First-principles data

DFT (PBEsol) predicts that tetragonal BaTiO3 in P4mm, No. 99 (-2.4% uniaxial strain along [110]) has a minimum optical phonon frequency ω_min at the Γ point (imaginary modes negative) of 92.01 1/cm, an average high-frequency dielectric constant of 6.149 and a directionally averaged long-wavelength refractive index of 2.480. In experiments on unstrained BaTiO3 (P4mm), the electronic permittivity is 5.4 and the refractive index is 2.4 (average).
rev-vdW-DF2 predicts that PbSnSe2 (lead tin selenide) in Amm2, No. 38 has a V/N of 27.7 Å³ per atom.
Stillinger-Weber (force field) predicts that Hg2Zn3Se2STe2 in P1 (P1 order with 59% unlike pairs) has a bulk modulus of 65 GPa.
r2SCAN meta-GGA gives Hg3 Mg2 Si4 Sr2 Zn1 in Pm, No. 6 a V/N of 22.1 Å³ per atom.
DFT (PBEsol) gives CdAuF5 (cadmium gold fluoride) in P-1, No. 2 a computed band-gap energy of 2.08 eV.
r2SCAN meta-GGA predicts that CaMoO4 (calcium molybdenum oxide) in P4/nbm, No. 125 has a cell length a of 5.578 angstrom, a c-axis length of 4.957 angstrom, a mass per unit volume of 4.306 g/cm³ and a nearest-neighbor distance averaged over all atoms of 1.898 angstrom. When CaMoO4 (tetragonal, I41/a) is measured, the density is 4.255 g/cm³ (X-ray density).
DFT (PBEsol) predicts that MnNi5 intermetallic in C2/m, No. 12 has a net spin moment of 0.95 μB per atom.
HSE06 hybrid DFT gives USb in Pm-3m a net spin moment of 1.52 μB per atom.
WC predicts that ScSnBr5 (scandium tin bromide) in Immm, No. 71 has an orientationally averaged effective hole mass (harmonic average) of 0.561 m₀.
DFT (PBEsol) predicts that PbMnCdF6 (lead manganese cadmium fluoride) in P312, No. 149 has a ΔEf of -2.24 eV atom⁻¹.
MS0 predicts that CaPb2Br6 in R-3m has a computed band-gap energy of 3.06 eV.
DFT (PBEsol) gives WRu in Pmma a polycrystalline shear wave velocity of 2.509 km s⁻¹ and an elastic Debye temperature θD of 344.5 K.
v2-sregTM gives Mn3AlTe6 (manganese aluminum telluride) in Pm, No. 6 a net spin moment of 0.99 μB per atom.
BEEF-vdW predicts that Co3NiGa2 intermetallic in P-3m1, No. 164 has a N(E) within ~0.2 eV of EF of 0.809 states/eV per atom, a spin polarization P close to the Fermi level of -25.35 % and a highest spin moment of any atom of 0.808 μ_B.
vdW-DF-cx gives TiTe2 (titanium telluride) in P63/mmc, No. 194 a N(E) within ~0.2 eV of EF of 0.523 states/eV per atom.
PET-OMAD-S (machine-learned potential) predicts that ZnGeN2 in R-3m has an elastic modulus C11 of 122.0 GPa, an elastic modulus C12 of 40.21 GPa, an elastic modulus C13 of 72.57 GPa, an elastic modulus C33 of 375.6 GPa and an elastic modulus C44 of -88.76 GPa.